DFT results

Q: What does r²SCAN molecular dynamics give for the recoil ejection of HfF from the surface of fluorinated monoclinic HfO2(001), with 7.6 bridging F per nm², then modified (added HF: 0.9 per nm²) (centre-of-mass kick of 14.12 eV on HfF along the outward normal, anchored by 4 Hf-O and 2 Hf-F bonds, Hf lying 1.74 Å under the highest atom, 1.06 nm² cell, 0 K, one trajectory) (remark: may be off, as the trajectory didn't conserve energy well)?
A: The gain in potential energy (at 155.8 fs) is 8.68 eV, the gain in potential energy (at 193.3 fs) is 9.13 eV, the gain in potential energy (at 226.3 fs) is 9.95 eV, the gain in potential energy (at 259.3 fs) is 9.64 eV, the gain in potential energy (at 295.3 fs) is 10.06 eV and the gain in potential energy (at 337.29 fs) is 9.59 eV.

Task: estimate the r²SCAN molecular dynamics result for the recoil ejection of Mo from the surface of initially clean Mo(100) with 2.5 S atoms added per nm² (Mo given 7.046 eV along the outward surface normal, 9 Mo-Mo and 1 Mo-S bonds to the rest of the surface, Δz = 0.98 Å below the highest atom, 0.79 nm² cell, 0 K, single run).
Answer: gain in potential energy (at 15.13 fs) 1.18 eV, gain in potential energy (at 31.7 fs) 2.48 eV, gain in potential energy (at 47.5 fs) 3.43 eV, gain in potential energy (at 69.68 fs) 4.43 eV, gain in potential energy (at 95.03 fs) 5.15 eV and gain in potential energy (at 124.76 fs) 5.61 eV